Calculated properties

Formula & Symmetry & Case & Method & Remark & Result \\
\hline
alpha-PtO2 & P-3m1 & sheet, 4 layers & LDA (VWN) & - & calculated minimum vertical band gap 1.916 eV \\
Co-Ag compound CoAg & #187 & (11$\bar{2}$0) surface plane, thickness t = 9.3 Å & PBEsol & - & vacuum work function 4.32 eV \\
NaLiSrGeS$_4$ & #82 & - & PBEsol & - & electron effective mass 0.52 mₑ \\
Ta-Ru-Al compound TaRu$_2$Al & #123 & Ge dopant on an Al site, 25% Ge doping & PBE & doubtful & density of electronic states g(E) within roughly 0.4 eV on either side of the Fermi level 0.432 states/eV per atom \\